PBE run on Nb2VCN2 [I4/mmm], neutral V vacancy, 30-atom cell finished: average displacement of first-nearest-neighbor atoms away from the defect site = 0.053 angstrom, largest displacement magnitude among host-lattice atoms = 0.122 angstrom
PBE run on rhombohedral Mg4ZnO5 [R-3m], neutral oxygen monovacancy (site 2 of 3), 40-atom cell finished: average displacement of first-nearest-neighbor atoms away from the defect site = 0.015 angstrom, largest displacement magnitude among host-lattice atoms = 0.017 angstrom